PBE+D3(BJ) run on Be1 Cd1 F2 H2 [Cmmm] (remark: doubtful) finished: average electron effective mass = 0.38 m_0
DFT-LDA run on wurtzite CuI [P6_3mc], under uniaxial strain of -0.8% in the [0001] direction finished: total energy per atom referenced to zero strain = 0.340 meV per atom, uniaxial normal stress (compression negative) = -0.518 GPa
HSE06@PBE run on ordered Sn0.75Ge0.25O [Cm] finished: computed band gap = 2.28 eV
MACE-MPA-0 (machine-learned potential) run on RuCoPtSi6 [I4mm] finished: V/N = 14.7 Å3/atom
DFT (PBEsol) run on O2 W1 [P4_2/mnm], using the HfO2 cell parameters finished: average nearest-neighbor distance = 2.019 angstrom, ⟨d⟩ from the W site to its 6 NNs = 2.082 angstrom
SevenNet-0+D3(BJ) (machine-learned potential) run on MgCdSe2 [R3m] finished: V/N = 27.3 Å3/atom
r2SCAN meta-GGA run on Ti2NbVSi4 [Pmmm] (remark: doubtful: it includes the strain energy of another functional's geometry) finished: E_form = -0.42 eV per atom
DFT (PBEsol) run on Pb3 S2 Se1 [I4/mmm], (001)-plane biaxial strain: -1% (remark: without LO-TO splitting) finished: highest optical phonon frequency at Γ = 179 cm^-1
PBE+U run on CdFe4O7 [C2/c] finished: unit-cell parameter a = 13.53 angstrom, cell length b = 9.460 angstrom, c-axis length = 5.654 angstrom, lattice angle β of the conventional cell = 107.6 °
DFT (PBE) run on tetragonal WSi2 [I4/mmm], (001)-plane biaxial strain: -1.2% finished: computed band gap = 0.00 eV; vs observed: WSi2 (hexagonal, P6222): band gap = 0.4 eV (film, from temperature dependence of resistivity, resistivity versus temperature)
PET-OMat-S (machine-learned potential) run on Al1 Ga1 N3 Y1 [Imm2] finished: E_form = -0.86 eV per atom
r2SCAN meta-GGA run on As2 O2 Sn2 Zn3 [I4/mmm] finished: computed band gap = 0.00 eV